DFT results

| Compound | Symmetry | Case | Functional | Result | expt. |
|---|---|---|---|---|---|
| MgZnO2 | P3m1 | -2.25% uniaxial strain along [11-20] | PBE | average strain perpendicular to the loading direction 0.768 % | - |
| cubic Al3GaSb4 | No. 215 | 3 GPa | B3LYP | computed band gap 1.7 eV | - |
| trigonal WSTe | No. 164 | (0001) biaxial strain, ε = -1.5% | GW (G0W0 from PBE) | computed band gap 0.8 eV | - |
| wurtzite BN | - | ε_[0001] = +1.5%, uniaxial | HSE06@PBE | computed band gap 6.5 eV | unstrained BN (phase not stated): band gap 6.4 eV (300 K, indirect) |